Computed values

Formula & Symmetry & Case & Functional & Result \\
\hline
Sn$_2$Ru & P4$_2$/mnm, #136 & - & DFT (PBE) & mass density 7.695 g/cm³; average nearest-neighbour interatomic distance 2.623 angstrom; unit-cell edge length a 6.631 angstrom; c 3.322 angstrom; average distance from the Sn site to its 6 nearest neighbors 3.050 angstrom \\
BiSb$_5$Se$_3$Te$_6$ & - & two-dimensional structure, uniaxial Δa/a$_0$ = -0.75%, with a the shortest lattice vector & DFT (PBEsol) & conduction-band effective mass 0.09 m0 \\
AlMnF$_5$ & Cmcm, #63 & FM & optB86b-vdW+U & net magnetization 0.71 Bohr magnetons per atom \\
CsCl-type CdGd & Pm-3m, #221 & - & DFT (PBE) & electronic DOS in a window of about ±0.2 eV centered on the Fermi energy 1.054 states/eV per atom; Fermi-surface average of v$_F$ 3.110 10⁵ m/s; spin polarization near the Fermi level 9.42 %; largest on-site spin moment 7.169 μ_B \\